Calculated properties

Calculations on B2 NiMn (Pm-3m) (-0.8% uniaxial strain along [110]) with r²SCAN yield a net moment of 2.4 μB per atom.

With r2SCAN+D3(BJ), we obtain for trigonal Al3GaS4F4 (P3m1, No. 156) an energy of formation of -2.1 eV per atom.

With r²SCAN, we obtain for orthorhombic SnGeSi4 (Imm2, No. 44) a longest distance from Si to its first shell of neighbours of 2.554 Å.

Calculations on tetragonal CdLaCuGa2 (I-4m2, No. 119) with MACE-MPA-0 (machine-learned potential) yield an elastic constant C44 of 43.59 GPa, a Poisson's ratio (Hill average) of 0.277, a longitudinal speed of sound in a polycrystal of 4.017 km/s, a transverse speed of sound in a polycrystal of 2.230 km/s and an elastic Debye temperature of 267.6 K.